Q: What does DFT (LDA) give for a (100)-oriented ZnPt2MgSr surface in I-4m2, #119 (8.3 Å film)?
A: The work function φ is 3.23 eV.

Task: estimate the optB86b-vdW result for the (110) surface of YTi2Co3 in P4/mmm (10.5 Å film).
Answer: work function φ 3.76 eV

Task: estimate the r2SCAN+SOC result for a (100)-oriented Al2IrTi surface in I-4m2, #119 (9.7 Å film).
Answer: work function φ 4.39 eV

Q: What does DFT-r2SCAN give for the (100) surface of CaHf2Ir2 in I4/mmm (8.8 Å film)?
A: The work function φ is 3.45 eV.